Calculated properties

magnesium at the Σ7 (321)[$\bar{1}$11] symmetric tilt grain boundary in fcc copper, solute swapped for a Cu atom 1.8 Å from the plane of the boundary, one per 0.96 nm² of boundary area by DFT-r2SCAN (remark: this method missed its lab check) -> solute segregation energy, referenced to a substitutional site in bulk Cu (negative values favour segregation) -0.34 eV